First-principles data

*HCHO → *CH2 + *O on CO*-precovered Mo(110), 12.5 CO* nm⁻², A = 1.12 nm² / optB88-vdW//rev-vdW-DF2 (remark: the same calculation in rev-vdW-DF2 missed its lab check on clean surfaces' barriers; any barrier to entering the layer is left out) / energy of the transition state relative to the gas-phase reactant: 0.15 eV
β-Ga$_{2}$O$_{3}$, Tc on the Ga site, charge +1, spin 3/2, on the Ga site with 6 O at a mean 2.00 Å, about Cs symmetry, nucleus: Ga with 6 O at 1.92 to 2.13 Å, 3.1 Å from the atom with the most spin, mean of 2 alike / PBEsol on HSE06 geometries (remark: the isotropic part lacks core polarization) / isotropic ⁶⁹Ga hyperfine coupling a: 51.4 MHz / axial ⁶⁹Ga hyperfine coupling b (A∥ = a + 2b): 1.41 MHz
Ta(CH3)2(NH) adsorbed on the N termination of epsilon-TaN(10-11) / RPBE//rev-vdW-DF2 (remark: the same calculation in rev-vdW-DF2 missed its lab check) / formation energy (against Ta(s), CH4(g), NH3(g) and H2(g)): -0.46 eV
ordered Mg0.25Zn0.75Se [P-43m, no. 215], point defect C_Se, ordered compound, μi set to the pure elements / rev-vdW-DF2 with HSE06 band edges (remark: not checked against measurements) / formation energy with Fermi level in mid gap: 5.16 eV / most stable charge with Fermi level in mid gap: -1 e
In1 P1, N_P-O_P complex, charge 0, spin 1/2, about Cs symmetry, nucleus: In with 1 N at 2.25 Å and 2 P at 2.63 Å, with the most spin / HSE06 / net spin on the atom (in its Voronoi cell): 0.331 electrons / net s spin on the atom (in its PAW sphere): 0.131 electrons / net p spin on the atom (in its PAW sphere): 0.131 electrons / net d spin on the atom (in its PAW sphere): 0.004 electrons
the reaction SiH2I2* → SiHI2* + H* on Si-terminated tetragonal WSi2(112) precovered with 5.6 I per nm², 1.24 nm² cell / rev-vdW-DF2 (remark: not checked against measurements; the surface itself rearranges; the layer rearranges into a higher form than its reference, and a lower one may exist; the layer has a lower arrangement that the search missed; may include a further rebuilding of the surface) / reaction energy (each species adsorbed separately): 0.29 eV
Al(C2H5)Cl2(a) → AlCl2(a) + C2H5(a) at the Al-terminated NiAl(100) surface / RPBE//rev-vdW-DF2 / activation barrier from the adsorbed reactant: 0.72 eV / energy of the transition state relative to the gas-phase reactant: -0.98 eV
gas-phase reaction RhCl2I + HI → RhClI2 + HCl / ωB97X-D3(BJ) / Rh-Cl distance (reacting bond in the first reactant): 2.18 Å / Rh-Cl Mayer bond order (reacting bond in the first reactant): 1.05 / Hirshfeld charge on the Rh in the first reactant: 0.39 e / H-I distance (reacting bond in the second reactant): 1.61 Å / H-I Mayer bond order (reacting bond in the second reactant): 0.99
water attack on cluster-modeled In2O3 (In(OH)2(H2O)-OIn(OH)2(H2O)) with In-O bond rupture in aqueous solution, hydrolysis in pure water, 3 additional explicit water molecules / PBE0-D3(BJ)/SMD//B3LYP-D4 (remark: this method missed its lab check; the change with temperature is unreliable; the metal has fewer neighbors than in many solids, so may react far more easily than its film; the metal may hold too few waters; ωB97M-V's barriers on metals are below measured ones; forms with a further bridge, which can be much lower, were left out) / log10 of the Eyring rate per bond in s⁻¹ (80 °C, in pure water): 9.0 / log10 of the Eyring rate per bond in s⁻¹ (160 °C, in pure water): 9.6
a-InGaZnO (In:Ga:Zn = 2:3:1), In atom (bonded to 6 O; to 5 O without the defect; 2.66 Å from the defect) at interstitial H (charge +1; as a hydroxyl; nearest metals Ga at 2.6 Å, In at 2.7 Å, In at 2.7 Å, Zn at 3.2 Å and Ga at 3.2 Å) / r²SCAN (remark: such values missed their lab check, which had only other elements; a learned potential made the glass; includes a lasting rearrangement of the glass) / quadrupole coupling C_Q of ¹¹⁵In: -278 MHz / field-gradient asymmetry η: 0.81
SiO2 on Si0.75Ge0.25(110) biaxially strained to the Si lattice constant, O atom (bonded to 2 Si at 1.62 to 1.66 Å with an angle of 142°; 3.3 Å from the defect's centre; 0.9 Å into the amorphous SiO2 from the interface) at a Si dangling bond (backed by three Si, a centre of the Pb family) (charge 0; spin moment 1 μB; 0.8 Å into the Si0.75Ge0.25 from the interface) in a stack / r2SCAN ΔSCF on HSE06 geometries (remark: atoms' shifts narrowly missed their lab check; one small model of the interface; the mean of any spin-split line) / core-level O 1s binding-energy shift (relative to the same atom without the defect): 0.00 eV
pristine Co(0001), band of the Co-O stretch of O bonded to three Co and Mo (mixed with the Mo-O stretch of O bonded to three Co and Mo; one mode per cell) at the reacting site after the step MoOCl4 → MoOCl3* + Cl*, simulation cell of 0.8 nm² / GGA-PBEsol (remark: the product may have lower forms) / mean length of the stretching bonds: 1.986 Å
hexafluoroacetylacetone (enol) adsorbed on GaN(0001), with NH2 on three in four of the top Ga atoms and NH3 on the rest, coverage 0.95 × 10¹⁴ cm⁻², molecular state / r2SCAN+rVV10 (remark: the slab has an unscreened polarization field; at best metastable, as a reacted form is lower in r2SCAN+rVV10) / net Bader charge on the adsorbate: -0.07 e / vacuum level shift on adsorption: 0.17 eV
fluorinated wurtzite ZnO(10-10), with 11.9 F per nm², F atom (in F5Mo; bonded to Mo; one of 3 alike) of reacted MoF6 (split into F5MoO (with O from the slab, on Zn) and F (on Zn)), coverage 0.75 per nm² / HSE06 ΔSCF on r2SCAN+rVV10 geometries (remark: not checked against measurements; the surface is metastable, as it has a lower form; other products may be lower; less sure, as electrons probably drifted into a level that the hole pulls down) / core-level F 1s binding-energy shift (relative to F bonded to Mo in gaseous MoF6): -1.08 eV
hydrogenated amorphous carbon (a-C:H) with 36% H (modelled as C96H54), reaction C=C + HBr → C(Br)-CH of one molecule with one C=C bond, at one 1.35 Å bond picked for a low transition state, with the attacked C bonded to 1 H and 2 C, and the double bond's other C to 1 H and 2 C at angles of 118° and 125° to the bond, in the product / r2SCAN+rVV10 (remark: the glass is a bond-switching model) / Bader charge of the attacked C: 0.00 e / Bader charge of the double bond's other C: 0.03 e / Bader charge of the molecule's Br: -0.19 e / Bader charge of the transferred H: 0.02 e
a Si vacancy near the interface of HfSiO4 on Si(001), 0.4 Å into the Si from interface 1, the upper (001) face of Si against HfSiO4, at a site bonded to 2 O + 2 Si / HSE06 (remark: one site in one model; one charge is only metastable; includes a wider rearrangement of the stack; not converged with the cell's size; this method missed its lab check) / transition level above valence band of Si (0/-1): 1.55 eV / transition level below conduction band of Si (0/-1): -0.43 eV / transition level above valence band of amorphous HfSiO4 (0/-1): 4.31 eV / transition level below conduction band of amorphous HfSiO4 (0/-1): 1.59 eV / transition level above valence band of Si (0/-2): 1.21 eV / transition level below conduction band of Si (0/-2): -0.08 eV